DFT (PBE) run on Hf2CoNiPt2Si4 (space group Cm) (remark: doubtful: it includes the strain energy of another functional's geometry) finished: mixing energy relative to Hf2CoNi3Si4 and Hf2CoPt3Si4 in the Cm structure = -7.004 meV atom⁻¹